First-principles data

gaseous Hf(CF3)(NMe2)3, name: tris(dimethylamido)(trifluoromethyl)hafnium by ωB97M-V//ωB97X-D3(BJ) (remark: the ion is at best metastable) => Hf 5d weight in the excess-electron MO of the relaxed anion 66 %, Hf 6s weight in the excess-electron MO of the relaxed anion 19 %, excess-electron orbital weight outside the occupied free-atom shells (relaxed anion) 5 %, root-mean-square (RMS) radius of the orbital occupied by the extra electron in the geometry-optimized anion 1.9 Å